{"formula": "bixbyite scandium oxide", "case": "(Va_O–Al_Sc) defect complex, charge 0, on the Sc site with 6 O at 2.12 Å", "xc": "r2SCAN", "remark": "such values missed their lab check, which had only other elements", "initial-state Sc 2p core-level binding-energy shift relative to the perfect crystal (single atom 2.5 Å from the defect center, lower value of the 2 inequivalent sites at that distance) [eV]": -0.35, "Sc 2p BE shift vs. defect-free bulk in the initial-state approximation (single atom 2.5 Å from the defect centre, higher-valued of 2 environments at this distance) [eV]": -0.28, "initial-state shift in Sc 2p core-electron binding energy (ΔCEBE) from its perfect-crystal value, for a single atom 2.9 Å from the defect center [eV]": -0.11, "initial-state shift in Sc 2p core-electron binding energy (ΔCEBE) from its perfect-crystal value, for a single atom 3.4 Å from the defect center [eV]": 0.04, "initial-state shift in Sc 2p core-electron binding energy (ΔCEBE) from its perfect-crystal value, for a single atom 3.9 Å from the defect center [eV]": 0.07, "average initial-state Sc 2p core-level shift (CLS, binding-energy scale) from pristine bulk for 2 atoms in the shell 4.0 Å from the defect center, lower in value of the shell's 2 environments [eV]": 0.01}
{"formula": "rutile tin dioxide", "case": "Co_Sn defect, neutral, 1 unpaired electron, 1e20 defects/cm³, 300 K, relaxation-time approximation", "xc": "HSE06 (partly with r²SCAN force constants) + T-matrix and Boltzmann transport", "remark": "the same calculation in r2SCAN missed its lab check; leaves out scattering by the defect's spin or reorientation", "frequency at which the cumulative κ_L reaches 50% of its total [THz]": 2.7, "Λ_ph at 50% cumulative κ_ph [nm]": 90}
{"formula": "the aqueous cleavage of the Ta-O bond of TaO(OH)2-OTaO(OH)2 (a cluster model of Ta2O5) by OH⁻", "case": "1 further explicit water, etchant at 1 mol/L, hydrolysis", "xc": "LC-ωPBE-D3(BJ)/SMD//B3LYP-D4", "remark": "this method missed its lab check; includes the metal's uptake of water; the metal may hold too few waters; with so few waters the separated reactants lie too high, so the etchant seems too reactive; forms with a further bridge, which can be much lower, were left out", "ΔG_RC relative to isolated reactants (T = 25 °C) [kJ mol⁻¹]": -113.6, "relative Gibbs free energy of the Ta–O cleavage TS at 25 °C (separated reactants = 0) [kJ mol⁻¹]": -64.5, "Gibbs free energy of the product complex relative to the separated reactants at 25 °C [kJ mol⁻¹]": -66.5}
{"formula": "wurtzite AlN co-doped with Ca (16.7% of cation sites) and Si (16.7% of cation sites)", "case": "(0001) film at +3% biaxial strain, one quasi-random Al32Ca8Si8N48 cell, uniform polarization reversal through the layered hexagonal structure", "xc": "LDA", "remark": "not checked against measurements", "switching barrier E_b [meV per formula unit]": 261.8, "E_reversed − E_initial (dopants fixed in place) [meV per formula unit]": -5.5, "c-axis spontaneous polarization, half the polarization change on switching [μC/cm²]": 114.4}